First-principles data

Q: What does DFT-HSE06 give for Fe substituting for Al in alpha-alumina (net spin moment: 2 μB for charge +1, 3 μB for charge 0, metastable defect configuration for charge 0) (remark: a lower electronic state was found)?
A: The generalized coordinate change ΔQ, charge states +1/0 is 1.35 amu^½ Å and the largest single-atom relaxation between charge states +1 and 0 is 0.18 Å.

Task: estimate the DD-r2SCAN result for Mg substituting for Si neighboring a H interstitial defect in low quartz (silica) (net spin moment: 0 μB for charge +1, 1 μB for charge 0, metastable defect configuration for charge 0) (remark: it has rearranged away from the named sites).
Answer: generalized coordinate change ΔQ, charge states +1/0 10.41 amu^½ Å and largest single-atom relaxation between charge states +1 and 0 1.11 Å

Q: What does DFT-r2SCAN give for W substituting for Hf in HZO (Pc) (total magnetic moment 1 μB for q = +1 and 2 μB for q = 0)?
A: The generalized coordinate change ΔQ, charge states +1/0 is 1.50 amu^½ Å and the largest single-atom relaxation between charge states +1 and 0 is 0.10 Å.

Q: What does DD-r2SCAN give for an O vacancy neighboring a H interstitial defect in bixbyite indium oxide (net spin moment: 1 μB for charge +2, 0 μB for charge +1, metastable defect configuration for charge +1) (remark: one charge is never the lowest (negative U); the pair isn't bound at some charges)?
A: The generalized coordinate change ΔQ, charge states +2/+1 is 3.03 amu^½ Å and the largest single-atom relaxation between charge states +2 and +1 is 0.17 Å.

Q: What does DD-r2SCAN give for a Fe interstitial defect in beta-silicon nitride (P6$_3$/m) (total magnetic moment 3 μB for q = +1 and 2 μB for q = 0)?
A: The generalized coordinate change ΔQ, charge states +1/0 is 0.70 amu^½ Å and the largest single-atom relaxation between charge states +1 and 0 is 0.05 Å.

Task: estimate the DFT-r2SCAN result for Cu substituting for Ga in β-gallium oxide (Ga site, CN = 6 (O), d$_{avg}$ = 2.00 Å, M = 2 μB (q = 0), 1 μB (q = -1)).
Answer: generalized coordinate change ΔQ, charge states 0/-1 1.69 amu^½ Å and largest single-atom relaxation between charge states 0 and -1 0.15 Å

Task: estimate the DFT-HSE06 result for Au on Si's site next to interstitial H in diamond cubic Si (Fd-3m) (net spin 2 μB at charge 0 and 1 μB at charge -1) (remark: the spin is unsure).
Answer: generalized coordinate change ΔQ, charge states 0/-1 3.74 amu^½ Å and largest single-atom relaxation between charge states 0 and -1 0.74 Å

Q: What does HISS give for an As antisite on the Ga site in gallium arsenide (total magnetic moment 1 μB for q = +1 and 0 μB for q = 0) (remark: this level is far from its measurements)?
A: The generalized coordinate change ΔQ, charge states +1/0 is 1.58 amu^½ Å and the largest single-atom relaxation between charge states +1 and 0 is 0.07 Å.

Q: What does DFT-r2SCAN give for Cd substituting for Ga in gallium nitride (total magnetic moment 1 μB for q = 0 and 0 μB for q = -1)?
A: The generalized coordinate change ΔQ, charge states 0/-1 is 0.60 amu^½ Å and the largest single-atom relaxation between charge states 0 and -1 is 0.03 Å.

Q: What does HISS give for a substitutional N impurity neighboring a substitutional Si impurity in germanium (total magnetic moment 1 μB for q = 0 and 0 μB for q = -1)?
A: The generalized coordinate change ΔQ, charge states 0/-1 is 3.66 amu^½ Å and the largest single-atom relaxation between charge states 0 and -1 is 0.33 Å.

Q: What does DFT-HSE06 give for Ir on Hf's site in monoclinic HfO2 (P21/c) (net spin 3 μB at charge +2 and 2 μB at charge +1, in a metastable form at charge +1) (remark: the spin is unsure)?
A: The generalized coordinate change ΔQ, charge states +2/+1 is 2.27 amu^½ Å and the largest single-atom relaxation between charge states +2 and +1 is 0.18 Å.

Task: estimate the DFT-HSE06 result for the C_Si defect near the polar-face SiO$_2$/4H-SiC interface (0.8 Å into the 4H-SiC from interface 1, the Si face, (0001), of 4H-SiC against SiO2, at a site bonded to 3 C + 1 O) (remark: one site in one model; not converged with the cell's size; this method missed its lab check; includes rebonding).
Answer: offset ΔQ of the potential energy minima in the configuration coordinate diagram, 0/-2 10.9 amu^½ Å

Q: What does HISS give for Ni substituting for Si in zincblende silicon carbide (total magnetic moment 1 μB for q = +1 and 2 μB for q = 0)?
A: The generalized coordinate change ΔQ, charge states +1/0 is 0.84 amu^½ Å and the largest single-atom relaxation between charge states +1 and 0 is 0.06 Å.

Task: estimate the DD-r2SCAN result for interstitial F in InGaZnO4 (P2/m) (with its cations ordered, net spin 2 μB at charge +1 and 1 μB at charge 0, in a metastable form at charge 0) (remark: the same atoms are lower as another defect).
Answer: generalized coordinate change ΔQ, charge states +1/0 4.73 amu^½ Å and largest single-atom relaxation between charge states +1 and 0 0.47 Å

Q: What does DFT-HSE06 give for oxygen vacancy near the Al$_2$O$_3$/Al$_{0.25}$Ga$_{0.75}$N(0001) interface (depth 2.9 Å in a-Al$_2$O$_3$ from interface 2 with the N face (000-1) of Al$_{0.25}$Ga$_{0.75}$N, site with 3 Al neighbours) (remark: one site in one model; includes a wider rearrangement of the stack; a lower structure may be missing; this method missed its lab check; includes rebonding)?
A: The offset ΔQ of the potential energy minima in the configuration coordinate diagram, +2/0 is 17.5 amu^½ Å.

Q: What does HISS give for a substitutional Ru impurity in cubic diamond (carbon) (total magnetic moment 1 μB for q = +1 and 0 μB for q = 0)?
A: The generalized coordinate change ΔQ, charge states +1/0 is 0.20 amu^½ Å and the largest single-atom relaxation between charge states +1 and 0 is 0.02 Å.